transition-state theory on optB88-vdW//r2SCAN+rVV10 predicts that H2 adsorbed on amorphous SiO2 with adsorbed O-Ru(EtCp)* (OH density 4.1 per nm²) from the reaction of Ru(EtCp)(NC4H4) with O-H* that releases pyrrole (C4H4NH) (in-plane cell area 1.45 nm², pressure of the gas 10 Pa) (remark: not checked against measurements; one patch of a glass that a learned potential made; the precursor's own reaction is doubtful; the slab has a lower form) has a log10 of the equilibrium fractional coverage by the intact molecule, ignoring reactions (250 °C) of -7.6.